Formula, Symmetry, Case, Method, Remark, Surface energy σ [J/m^2], measured
(3 1 1)-oriented silver surface, Fm-3m, slab thickness = 12.2 Å, r2SCAN+SOC, doubtful: it includes the strain energy of another functional's geometry, 1.08, Ag (Fm-3m): mean surface energy = 1.14 J/m² (crystal-vapour)
(1 1 0)-oriented Y5Bi4S surface, I4/m, slab thickness = 20.4 Å, r2SCAN, -, 0.82, -
(1 0 0)-oriented Sr2Ca2Bi2S surface, I4/mmm, slab thickness = 5.2 Å, BEEF-vdW, doubtful: it includes the strain energy of another functional's geometry, 0.47, -
(11-20)-oriented KZnSb surface, P-6m2, slab thickness = 9.0 Å, LDA, -, 0.57, -
(1 1 0)-oriented FeNiZn2 surface, P4/mmm, slab thickness = 3.7 Å, PBEsol, -, 1.82, -
K2Mg2Si2O7, P-31m, "(10-10) surface, 8.8 Å film", MACE-MPA-0 (machine-learned potential), -, 0.62, -
(1 0 0)-oriented SrPdAuSn2 surface, P4/nmm, slab thickness = 9.3 Å, rMS-RPBEl, doubtful: it includes the strain energy of another functional's geometry, 0.69, -
(1 1 1)-oriented Ti3In surface, Pm-3m, slab thickness = 11.9 Å, LDA, doubtful: it includes the strain energy of another functional's geometry, 1.94, -
(1 1 0)-oriented Y4AgIn surface, P4/mmm, slab thickness = 10.0 Å, PBEsol, -, 1.00, -
MgS2, R-3m, "(11-20) surface, 5.9 Å film", PBEsol, -, 0.68, -
La6GaSn2, P-62m, "(10-10) surface, 21.2 Å film", PBEsol, -, 1.00, -
(1 0 0)-oriented Hf5NbIn2 surface, I4/mmm, slab thickness = 4.3 Å, r2SCAN, -, 1.62, -
TiNb, P4/nmm, "(001) surface, 19.3 Å film", r2SCAN+rVV10, doubtful: it includes the strain energy of another functional's geometry, 1.87, -
(11-20)-oriented Ga4N3P surface, R3m, slab thickness = 5.0 Å, r2SCAN+SOC, doubtful: it includes the strain energy of another functional's geometry, 1.18, -
(11-20)-oriented Sr2Au2PAs surface, P-6m2, slab thickness = 4.4 Å, sX-LDA, doubtful: it includes the strain energy of another functional's geometry, 0.87, -
(0 1 0)-oriented ScZrGa4 surface, Imm2, slab thickness = 6.6 Å, r2SCAN+SOC, doubtful: it includes the strain energy of another functional's geometry, 1.57, -
BaSnS3, Pnma, "(001) surface, 21.8 Å film", r2SCAN+D3(BJ), -, 0.77, -
Mg4Zn3, P63/m, "(0001) surface, 11.5 Å film", HSE06, doubtful: it includes the strain energy of another functional's geometry, 0.66, -
(11-20)-oriented La2CuSi surface, R3m, slab thickness = 6.3 Å, LDA, doubtful: it includes the strain energy of another functional's geometry, 1.15, -
(1 0 0)-oriented SrAu4ZnIn surface, I-4m2, slab thickness = 10.6 Å, r2SCAN, -, 0.83, -
(0 1 0)-oriented YScMn2CSi2 surface, Cm, slab thickness = 3.7 Å, optB88-vdW, doubtful: it includes the strain energy of another functional's geometry, 2.27, -
(1 0 0)-oriented Ni3Cu4 surface, C2/m, slab thickness = 16.1 Å, r2SCAN, -, 2.20, -
(11-20)-oriented La2NiZnO6 surface, R-3, slab thickness = 8.2 Å, PBEsol, -, 1.18, -
(0 0 1)-oriented MoCoGe surface, Pnma, slab thickness = 13.9 Å, SCAN+rVV10, doubtful: it includes the strain energy of another functional's geometry, 2.74, -
(1 1 0)-oriented CrRu5Al4 surface, P4/mmm, slab thickness = 4.2 Å, r2SCAN+rVV10, doubtful: it includes the strain energy of another functional's geometry, 2.78, -
(10-10)-oriented CrRh5 surface, P-62m, slab thickness = 4.0 Å, r2SCAN, -, 2.50, -
(1 0 0)-oriented TiIn2 surface, Cmmm, slab thickness = 6.3 Å, PBEsol, -, 1.13, -
(0001)-oriented Cs2TaBr6 surface, P-3m1, slab thickness = 12.5 Å, PBEsol, -, 0.04, -
(1 0 0)-oriented titanium monosilicide surface, Cmmm, slab thickness = 16.2 Å, rVV10, -, 1.71, -
(11-20)-oriented NaNiO6I surface, P312, slab thickness = 9.9 Å, r2SCAN, -, 1.20, -
(1 0 0)-oriented BaNi2Ga2 surface, I4/mmm, slab thickness = 6.2 Å, r2SCAN, -, 0.91, -
(11-20)-oriented barium hexafluorosilicate surface, R-3m, slab thickness = 3.6 Å, LDA, doubtful: it includes the strain energy of another functional's geometry, 0.54, -